Calculated properties

With hybrid DFT (HSE06), we obtain for CCa2Cl2N2 in #12 a theoretical band gap E_g of 6.00 eV. Calculations on Al11Hf4Si in #47 with DFT (r2SCAN) yield a theoretical band gap E_g of 0.00 eV. With DFT (r2SCAN), we obtain for Ni6Sc2Si in #164 a theoretical band gap E_g of 0.00 eV. Calculations on C15H20N2O in #9 with hybrid DFT (HSE06) yield a theoretical band gap E_g of 4.33 eV. With hybrid DFT (HSE06), we obtain for CdCoO6Pu in #163 a theoretical band gap E_g of 2.42 eV. With r²SCAN+rVV10, we obtain for C18H24N2O4 in P-1 a theoretical band gap E_g of 4.15 eV. With r²SCAN+rVV10, we obtain for Cr2K2Te6Ti in #12 a theoretical band gap E_g of 0.00 eV. With hybrid DFT (HSE06), we obtain for KNbOBr2Cl2 in C2 a theoretical band gap E_g of 2.97 eV.